Computed values

Calculations on Si/Ti-terminated C54-TiSi2(131) with one Ti atom at 4.6 Å depth replaced by Pt (lattice parameters a < b < c) with r2SCAN+rVV10 on rescaled rev-vdW-DF2 geometries (remark: the same calculation in rev-vdW-DF2 missed its lab check on pure metals) yield a Pt_Ti defect formation energy with chemical potentials from solid Pt and solid Ti of 0.96 eV.
With rev-vdW-DF2, we obtain for I in place of one Si atom in the top plane of the Si/Ti-terminated Ti5Si3(0001) surface (I relaxes off the site) (remark: this method missed its lab check on pure metals) an E_sub (I from HI(g) − ½H2(g), Si to Si(s)) of -1.21 eV.
With rev-vdW-DF2, we obtain for H substituting for one Mo atom at a depth of 2.4 Å in Si-terminated hexagonal MoSi2(10-11) (H against the vacancy wall, formation of the vacancy counted) (remark: this method missed its lab check on pure metals) a H-for-Mo substitution energy vs. ½ H2(g) and bulk Mo of 2.95 eV and an energy of the impurity at this site relative to the same kind of site 4.6 Å deep (negative means more stable here) of -0.49 eV.
With rev-vdW-DF2, we obtain for substitutional Pd at the Si site 4.2 Å below the Si-terminated (011) surface of MnP-type RhSi (crystal axes b, a, c in order of increasing length) (remark: this method missed its lab check on pure metals) a Pd_Si defect formation energy with chemical potentials from solid Pd and solid Si of 3.01 eV.